Computed values

## orthorhombic ScTeBr [Pmmn]
vdW-DF3-opt2 results
energy barrier for interlayer sliding: 2.03 meV Å⁻²
interlayer slip barrier (harder-to-shear interface if there are two): 2.03 meV Å⁻²